Calculated properties

r2SCAN run on TiTaCNBr₂ (Pmm2, orthorhombic) finished: density = 5.72 g/cm³, signed distance to the hull of all other phases (positive above) = 173 meV atom⁻¹, crystal binding energy relative to isolated atoms = 5.68 eV/atom, N(E_F) = 0.01 per eV per atom